DFT results

Task: estimate the DFT (PBEsol) result for Mg2BC2 (I4/mmm).
Answer: near-Fermi-level density of states (DOS, window half-width ≈ 0.4 eV) 0.193 states/eV per atom, Voigt–Reuss–Hill shear modulus 45.99 GPa, Young's modulus E in the Hill approximation 120.8 GPa, largest normal-mode wavenumber at the simulation cell's Brillouin-zone center 1467 cm^-1, polycrystalline Poisson's ratio ν (Hill average) 0.313 and longitudinal acoustic velocity (polycrystalline average) 8.348 km s⁻¹

Q: What does AM05 give for Fe2SnSi3 (I4mm)?
A: The near-Fermi-level density of states (DOS, window half-width ≈ 0.4 eV) is 0.561 states/eV per atom, the spin polarization near EF is 17.90 % and the largest on-site spin moment is 0.253 μ_B.

Task: estimate the DFT-LDA result for Pt3Ag2 (C2/m).
Answer: near-Fermi-level density of states (DOS, window half-width ≈ 0.4 eV) 0.791 states/eV per atom

Q: What does HISS give for Nb2Au3 (Fmmm)?
A: The near-Fermi-level density of states (DOS, window half-width ≈ 0.4 eV) is 0.526 states/eV per atom.

Task: estimate the DFT-LDA result for OsAlO4 (P2_1/c).
Answer: near-Fermi-level density of states (DOS, window half-width ≈ 0.4 eV) 0.558 states/eV per atom, spin polarization near EF -10.16 % and largest on-site spin moment 0.367 μ_B

Q: What does PBEsol+SOC give for RhAu (Fddd)?
A: The near-Fermi-level density of states (DOS, window half-width ≈ 0.4 eV) is 1.278 states/eV per atom, the largest on-site spin moment is 0.667 μ_B and the maximum magnitude of the site-projected orbital moment is 0.028 μ_B.

Task: estimate the LAK result for dimolybdenum nitride (Mo2N) (Pmmn).
Answer: near-Fermi-level density of states (DOS, window half-width ≈ 0.4 eV) 0.368 states/eV per atom

Q: What does OFR2 give for Zr2Ta2SiGe (Imma) (+2% equibiaxial strain in (001))?
A: The near-Fermi-level density of states (DOS, window half-width ≈ 0.4 eV) is 0.468 states/eV per atom.